First-principles data

BeHfNi in Pnma, No. 62
functional: r²SCAN
current spin polarisation (positive for majority spin): 0.0 %

LiLu₅S₈ in C2/m, No. 12
functional: HSE06
computed bandgap: 2.2 eV

Pt₂Sn₂ThZr in R3m, No. 160
functional: r²SCAN
ρ: 11.01 g/cm3
atomisation energy per atom: 6.06 eV atom⁻¹

AsBeNaNi₂ in P4/nmm, No. 129
functional: r2SCAN+rVV10
ρ: 5.49 g/cm3
E_hull (compound itself excluded from the hull): 48 meV/atom
atomisation energy per atom: 3.97 eV atom⁻¹
electronic DOS g(E_F): 0.43 per eV per atom

Ce3TlC in Pm-3m
functional: r²SCAN
E_form: -0.4 eV atom⁻¹

InNi₂SbTi₂ in P4̄m2, No. 115
functional: PBE
ρ: 7.09 g/cm3
E_hull (compound itself excluded from the hull): -50 meV/atom
atomisation energy per atom: 4.65 eV atom⁻¹

Al₂BeNi₄Si in P1, No. 1, spin-restricted
functional: r²SCAN
E_form: -0.6 eV atom⁻¹

F₆K₃Ni in I4/m, No. 87
functional: r2SCAN+U
ρ: 3.08 g/cm3
E_hull (compound itself excluded from the hull): 3 meV/atom

ZrNBr in Pmmn
functional: r²SCAN
computed E_g^dir: 2.22 eV

Li₂MoO₃ in C2/m, No. 12
functional: r2SCAN+U
maximum magnetic moment on an individual atom: 1.01 μ_B
J_s: 0.00 T
E(lowest non-FM order) − E(FM): -100 meV per magnetic atom

SrAc2Sc2O7 in I4/mmm
functional: r²SCAN
E_form: -3.6 eV atom⁻¹

CaO₆Re₂Sr in Pmn2₁, No. 31
functional: r²SCAN
average volume per atom: 12 Å3/atom

Cd₃Cs₂KP₃ in P6̄2m, No. 189
functional: r2SCANh
computed E_g^dir: 1.10 eV
ρ: 4.32 g/cm3

LiScZrO4 in Pmc21
functional: DD-r2SCANH with spin-orbit coupling
DD-r²SCANH E_g(min. direct) − E_g(fundamental): 0.00 eV

Cd2AuGaO4 in P-3m1
functional: r²SCAN
average volume per atom: 13 Å3/atom

Mn3S4 in C2/m
functional: r²SCAN
maximum magnetic moment on an individual atom: 4.13 μ_B
J_s: 0.00 T
Fermi-level spin polarization magnitude: 0.0 %
E(lowest non-FM order) − E(FM): -20 meV per magnetic atom

BaO₃Ti in P4₁, No. 76
functional: r²SCAN
ρ: 5.95 g/cm3
E_hull (compound itself excluded from the hull): -40 meV/atom
atomisation energy per atom: 6.46 eV atom⁻¹
experimental value: BaO3Ti (P4mm): density = 6.02 g/cm³ (300 K)

AsCsSn in P6₃mc, No. 186
functional: r²SCAN
average volume per atom: 36 Å3/atom

AsMnRu in P6̄2m, No. 189
functional: r²SCAN
shear modulus G: 74 GPa
elastic modulus: 195 GPa

BrOY in P4/nmm, No. 129
functional: r2SCAN+rVV10
ρ: 5.08 g/cm3
E_hull (compound itself excluded from the hull): -109 meV/atom
atomisation energy per atom: 6.16 eV atom⁻¹

NbNi₂Si₂ in I4/mmm, No. 139
functional: r2SCAN+rVV10
average volume per atom: 13 Å3/atom

Li₂Mn₃S₄ in I4̄2m, No. 121
functional: r²SCAN
bipolar splitting energy: 0.00 eV

AsMn in Fm3̄m, No. 225
functional: r²SCAN
computed bandgap: 0.0 eV
experimental value: AsMn (P63/mmc): band gap = 0 eV (metallic, no gap)

CrF₆LiV in R3, No. 146
functional: r²SCAN
E_form: -3.1 eV atom⁻¹